Q: What does DFT (PBEsol) give for polar orthorhombic (Pca21) Hf0.5Zr0.5O2 with Al on 12.5% of the cation sites, Ti on 6.25% of the cation sites and compensating vacancies on 3.12% of the O sites (stress-free, one quasi-random Hf13Zr13Al4Ti2O62 cell) (remark: not checked against measurements; a more distorted form of the stress-free polar phase is lower)?
A: The cell parameter a is 5.234 angstrom, the unit-cell dimension along the b axis is 4.970 angstrom and the c-axis lattice constant is 5.052 angstrom.

Task: estimate the DFT (PBEsol) result for polar orthorhombic (Pca21) Hf0.5Zr0.5O2 with La on 12.5% of the cation sites and Ta on 12.5% of the cation sites (stress-free, one quasi-random Hf12Zr12La4Ta4O64 cell) (remark: not checked against measurements; the polar phase is strongly distorted).
Answer: cell parameter a 5.348 angstrom, unit-cell dimension along the b axis 5.100 angstrom and c-axis lattice constant 5.151 angstrom

Task: estimate the DFT (r2SCAN) result for Lu4NiGa12 (space group Im-3m).
Answer: unit-cell edge length a 8.393 angstrom

Q: What does DFT (PBEsol) give for h-BN-like AlN with 8.33% Dy substitution on the cation sublattice, layers constrained to be planar (fully relaxed, single Al44Dy4N48 SQS) (remark: not checked against measurements)?
A: The cell parameter a is 3.360 angstrom and the c-axis lattice constant is 4.245 angstrom.

Q: What does r2SCAN+rVV10 give for zinc blende Al0.83Sc0.17N with Y on 2.08% of the cation sites (stress-free, one quasi-random Al39Sc8YN48 cell) (remark: not checked against measurements)?
A: The cell parameter a is 4.466 angstrom.

Q: What does DFT (PBEsol) give for SrTiO3 crystallized in a perovskite lattice ((111) film at +2% biaxial strain, space group Cc, pseudocubic axes a ≤ b ≤ c) (remark: not checked against measurements; functionals give different space groups)?
A: The lattice parameter along the a axis is 3.928 angstrom, the length of lattice vector b is 3.932 angstrom, the c lattice parameter is 3.933 angstrom, the formula unit volume V_fu is 60.72 Å^3, the mean octahedron–anion–octahedron bond angle is 170.0 degrees and the maximum lattice angle deviation from 90° is 1.2 degrees.

Q: What does DFT (PBEsol) give for Zn-Mo co-doped wurtzite GaN with 6.25% Zn and 2.08% Mo on the cation sites (fully relaxed, single Ga44Zn3MoN48 SQS) (remark: not checked against measurements)?
A: The cell parameter a is 3.193 angstrom and the c-axis lattice constant is 5.193 angstrom.

Q: What does r2SCAN+rVV10 give for Pca2₁ Hf0.25Zr0.75O2 with 3.12% Ca on cation sites, compensated by vacancies on 1.56% of O sites (fully relaxed, single Zr24Hf7CaO63 SQS) (remark: not checked against measurements)?
A: The cell parameter a is 5.264 angstrom, the unit-cell dimension along the b axis is 5.055 angstrom and the c-axis lattice constant is 5.093 angstrom.